r2SCAN + spin-orbit coupling gives InGaAlSb3 (Imm2) (remark: The undoped crystal's own electrons and holes change the coefficient by 10 μV/K or more up to 10¹⁸ per cm³ at 600 K and up to 10¹⁹ at 900 K, and the second set's often at heavier doping and lower temperature too. Those values, of which some even have their sign reversed, hang on the gap, and on giving electrons and holes the same relaxation time. r2SCAN usually makes a gap too narrow. HSE06 gives these bands a gap of 0.72 eV) a σ_cc/τ at zero doping and T = 300 K of 9.1e-05 ×10¹⁸ per Ω m s, a σ_cc/τ at zero doping and T = 600 K of 0.021 ×10¹⁸ per Ω m s and a σ_cc/τ at zero doping and T = 900 K of 0.20 ×10¹⁸ per Ω m s.
r2SCAN + spin-orbit coupling gives holes in HgZn3O4 (Pmn21) (remark: The undoped crystal's own electrons and holes change the coefficient by 10 μV/K or more up to 10¹⁹ per cm³ at 300 K, up to 10²⁰ at 600 K and up to 10²⁰ at 900 K, and the second set's often at heavier doping and lower temperature too. Those values, of which some even have their sign reversed, hang on the gap, and on giving electrons and holes the same relaxation time. r2SCAN usually makes a gap too narrow. HSE06 gives these bands a gap of 1.22 eV) a maximum S²σ/τ at 300 K of 10 ×10¹⁰ W/(m K² s), a maximum S²σ/τ at 600 K of 29 ×10¹⁰ W/(m K² s) and a maximum S²σ/τ at 900 K of 43 ×10¹⁰ W/(m K² s).
HSE06 + spin-orbit coupling gives p-type carriers in CaAg2V4O12 (No. 125) (remark: The holes are so heavy that they may hop rather than move in bands, which the calculation assumes) a 900 K Seebeck coefficient when doped to 1e+18 carriers per cubic centimeter of 798 μV K⁻¹, a 900 K Seebeck coefficient when doped to 1e+19 carriers per cubic centimeter of 600 μV K⁻¹, a 900 K Seebeck coefficient when doped to 1e+20 carriers per cubic centimeter of 402 μV K⁻¹ and a 900 K Seebeck coefficient when doped to 1e+21 carriers per cubic centimeter of 204 μV K⁻¹.
r2SCAN+U gives Sr2BiFeO6 (No. 14) an energy above the convex hull of 0.0 meV atom⁻¹, a ρ_calc of 6.72 g/cm^3 and a spin-orbit-corrected formation energy per atom of -2.140 eV per atom.